Within PET-MAD-S 1.6 (machine-learned potential), selenium incorporated on the sulfur sublattice (SeS) in CaPbS2 (space group R-3m) (1 out of 14) is found to have a ΔE_sub of 0.23 eV.